DFT results

| crystal | symmetry | theory | shear modulus [GPa] | Young's modulus [GPa] | expt. |
|---|---|---|---|---|---|
| HfTa2N2Se2 | P-3m1 | r2SCAN | 48 | 116 | - |
| V₅₇Te₇ | Im3̄m | r2SCAN | 67 | 180 | - |
| KCa₂Y₂Mg₂Co₆Si₆ | I4/mmm | r²SCAN+rVV10 | 41 | 98 | - |
| CaCo₂Si₂ | Pnma | r2SCAN | 26 | 72 | - |
| BiSi₃Te₆ | C2/m | r²SCAN+rVV10 | 11 | 29 | - |
| ScZr3N4 | Pm-3m | r2SCAN | 170 | 418 | - |
| KThIr₃Ge₃ | P4/nmm | r²SCAN+rVV10 | 37 | 89 | - |
| HT-clinoenstatite magnesium metasilicate | - | r2SCAN | 68 | 172 | MgSiO3 (perovskite, Pnma): shear modulus = 175 GPa (298 K); MgSiO3 (phase not stated): Young's modulus = 90 GPa (ceramic) |
| SnNb₂O₇ | C2/c | r2SCAN | 71 | 182 | - |
| La₂Pd₂Bi | P4/mbm | r2SCAN | 20 | 55 | - |
| SrMgTe2 | P-3m1 | r²SCAN+rVV10 | 25 | 63 | - |
| Mn₅Ge₄O₁₈ | P4̄2₁m | r2SCAN | 136 | 347 | - |
| BeReON₂H | Pm | r²SCAN+rVV10 | 96 | 246 | - |
| vacancy-ordered double perovskite potassium hexachlorotitanate | Fm3̄m | r²SCAN+rVV10 | 11 | 27 | - |
| LaWCoNiSi2 | P3m1 | PBEsol | 81 | 207 | - |
| La4Pt9Ga24 | C2/m | r2SCAN | 59 | 152 | - |
| Co₅Ge₂Sb | I4/mcm | r2SCAN | 65 | 169 | - |
| TmAuS2 | R-3m | r2SCAN | 12 | 35 | - |
| W3Mo2O15 | Cc | r²SCAN+rVV10 | 30 | 73 | - |
| ZrGa₂ | I4₁/amd | r2SCAN | 70 | 172 | - |
| Y₄RhPd₁₅ | P4/mmm | r2SCAN | 55 | 146 | - |
| Hf₃SbN₂ | P6₃/mmc | r2SCAN | 56 | 153 | - |
| Mn₂Si₂O₅(TeO₃) | Cm | r²SCAN+U | 28 | 70 | - |
| indium phosphate | Pnma | r2SCAN | 55 | 141 | - |